Computed values

Crystal & System & Method & Largest harmonic wavenumber [cm-1] \\
\hline
[MoO₃(C₂H₄NO₂)(OH)]2− in water & distorted trigonal bipyramidal, singlet, ligand bound by 1 amine N; ligand, in any protonation state: glycinate & B3LYP-D4/C-PCM with no outer waters & 3560 \\
aqueous [BiCl(OH)(H2O)4]⁺ & pentagonal pyramidal, singlet & B3LYP-D4/C-PCM with no outer waters & 3830 \\